DFT results

formula  symmetry  theory  average volume per atom [Å^3/atom]
Sc3TiSn2N2  P3m1  BEEF-vdW  17